{"formula": "bare monoclinic HfO2(001)", "case": "surface Hf atom (bonded to 5 O, and to O of the adsorbate; 0.8 Å below the adsorbate-free surface's top heavy atom) beside adsorbed atomic O, coverage 0.95 per nm²", "xc": "HSE06 ΔSCF on r²SCAN+rVV10 geometries", "remark": "its lab check passed, but had no case like this; the surface is metastable, as it has a lower form; less sure for a transition metal in a compound", "Hf 4f7/2 CLS relative to the substrate component [eV]": 0.15}